{"formula": "Cu8 Pb1 Pt6 Sn1", "sg": "P-1, #2", "xc": "r2SCAN", "density [g/cm³]": 14.51, "mean distance to the nearest neighbour [Å]": 2.628, "lattice constant a [Å]": 4.679, "lattice constant b [Å]": 7.190, "lattice constant c [Å]": 7.274, "mean distance from Sn to its 12 nearest neighbours [Å]": 2.742}
{"formula": "ordered WSe0.5Te1.5", "sg": "P-3m1, #164", "case": "neutral interstitial H atom, 48-atom supercell", "xc": "r2SCAN", "calculated widest gap near the Fermi level [eV]": 0.227, "calculated gap between filled and empty levels [eV]": 0.000}
{"formula": "Al2 Cu2 Pt1", "sg": "P3m1, #156", "xc": "MACE-MPA-0 (machine-learned potential)", "bulk modulus [GPa]": 124}
{"formula": "C2 S1 Se3 Ta4", "sg": "Pm, #6", "xc": "HSE06+D3(BJ)", "volume [Å³/atom]": 15.9}
{"formula": "ordered ZnS0.5Te0.5", "sg": "Cm, #8", "case": "Se substituting for Te (site 2 of 3), 1 out of 9", "xc": "HSE06", "substitution energy [eV]": -0.73}
{"formula": "Au3 Ni2 Pd1 Sn6", "sg": "P-3m1, #164", "case": "(10-10)-oriented surface, 3.6 Å thick", "xc": "PBEsol", "work function [eV]": 4.42}
{"formula": "MnHfAs2O8", "sg": "I-4m2", "case": "neutral As vacancy (site 1 of 2), 36-atom cell, from the pure elements", "xc": "r2SCAN", "remark": "not the ground state; doubtful", "formation energy [eV]": 6.38}
{"formula": "Au2 W1", "sg": "Cmcm, #63", "xc": "WC", "density of states within about 0.4 eV of the Fermi level [states/eV per atom]": 0.749}
{"formula": "Mg4 Pd5 Sn6", "sg": "Cm, #8", "case": "Al substituting for Mg (site 3 of 4), 1 out of 12", "xc": "HSE06", "density of states within about 0.4 eV of the Fermi level [states/eV per atom]": 0.326}
{"formula": "Rh1 Ru1 Ti2", "sg": "Fm-3m, #225", "xc": "PBEsol", "density of states within about 0.4 eV of the Fermi level [states/eV per atom]": 0.940}
{"formula": "La1 O9 Sc3 Y2", "sg": "Cm, #8", "xc": "r2SCAN", "calculated band gap [eV]": 3.81}
{"formula": "Br6 Cs2 Hg1 Sn1", "sg": "R-3, #148", "xc": "LDA", "remark": "doubtful: the gap is so narrow that the bands may be inverted", "mean electron effective mass [m_e]": 0.19}
{"formula": "fluorite-type PtSn2", "case": "In substituting for Pt, 1 out of 8", "xc": "HSE06", "remark": "doubtful", "density of states within about 0.4 eV of the Fermi level [states/eV per atom]": 0.396}
{"formula": "Ag1 Ga2 Pd2 Sc1", "sg": "P-3m1, #164", "xc": "HSE06", "calculated band gap [eV]": 0.00}
{"formula": "Ni1 Pt3 S4", "sg": "Fmmm, #69", "xc": "PET-OMat-S (machine-learned potential)", "bulk modulus [GPa]": 121}
{"formula": "K2 Mg1 S2 Se2 Zr1", "sg": "P2/m, #10", "xc": "MVS", "mean electron effective mass [m_e]": 0.69}
{"formula": "trirutile-type magnesium ditantalate", "case": "Re substituting for Ta, 1 out of 8", "xc": "r2SCAN", "remark": "doubtful", "largest spin moment on one atom [μB]": 1.101}
{"formula": "ilmenite-type zinc tin trioxide", "case": "Fe substituting for Zn, 1 out of 8", "xc": "TM", "calculated gap between filled and empty levels [eV]": 0.000}
{"formula": "Pd2 S1 Se2 Te1", "sg": "P2_1, #4", "case": "(100)-oriented surface, 12.2 Å thick", "xc": "HSE06", "remark": "doubtful: this k-mesh is coarse for a metal", "work function [eV]": 4.29}
{"formula": "β-zinc(II) oxalate", "case": "Cd substituting for Zn, 1 out of 4", "xc": "MS1", "calculated widest gap near the Fermi level [eV]": 3.642, "calculated gap between filled and empty levels [eV]": 3.642}
{"formula": "NaBa2RuO6", "sg": "Fm-3m", "case": "(110) surface, 5.8 Å film", "xc": "HSE06", "net magnetic moment [μB/atom]": 0.10}
{"formula": "calcium wolframate", "sg": "I4_1/a, #88", "case": "Ru substituting for Ca, 10% Ru-doped", "xc": "rev-vdW-DF2", "remark": "doubtful", "calculated widest gap near the Fermi level [eV]": 0.745}
{"formula": "B20 RuGe", "sg": "P2_13, #198", "case": "Te substituting for Ge, 1 out of 16", "xc": "EV93", "remark": "doubtful: a missing or small moment may come from starting with too little spin, or none", "net spin moment of the cell [μB]": 0.034, "largest spin moment on one atom [μB]": 0.005}
{"formula": "Mo2 S8 Ta1 Ti1", "sg": "P-6m2, #187", "xc": "rVV10", "density of states within about 0.4 eV of the Fermi level [states/eV per atom]": 0.329, "shear modulus (Hill average) [GPa]": 27.81, "Young's modulus (Hill average) [GPa]": 71.31, "elastic constant C11 [GPa]": 183.0, "elastic constant C12 [GPa]": 58.85, "elastic constant C13 [GPa]": 11.27}
{"formula": "SrVSbO6", "sg": "Cm", "xc": "HSE06", "remark": "doubtful", "hole mass (harmonic mean over directions) [m_e]": 2.498}
{"formula": "As1 Ir1 Zr1", "sg": "Imm2, #44", "xc": "vdW-DF-cx", "density of states within about 0.2 eV of the Fermi level [states/eV per atom]": 0.390}
{"formula": "Nb3 Te8 W1", "case": "nanosheet", "xc": "PBEsol", "remark": "doubtful: the cell and its end members may not have kept one structure", "energy of mixing from WTe2 and NbTe2 as such sheets [meV/atom]": 4.325}
{"formula": "In2 Ni1 Pd9", "sg": "P4/mmm, #123", "xc": "HISS", "remark": "doubtful", "spin polarisation near the Fermi level [%]": -27.83, "largest spin moment on one atom [μB]": 1.019}
{"formula": "In2 S3 Se2", "sg": "C2/m, #12", "xc": "r2SCAN+D3(BJ)", "mean distance from Se to its 3 nearest neighbours [Å]": 2.569, "mean distance from S to its 3 nearest neighbours [Å]": 2.550}
{"formula": "Nb5Se4", "sg": "I4/m", "case": "(001) surface, 6.8 Å film", "xc": "HSE06", "remark": "doubtful: it includes the strain energy of another functional's geometry", "surface energy [J/m2]": 1.35}
{"formula": "Pt3 Te8", "sg": "R-3, #148", "xc": "r2SCAN", "calculated band gap [eV]": 0.00}
{"formula": "Cd5 Se3 Te3 Zn1", "sg": "P3m1, #156", "case": "neutral Se-on-Te antisite (site 1 of 3), vs. pure elements, 36 atoms/cell", "xc": "PBEsol", "formation energy [eV]": -0.47}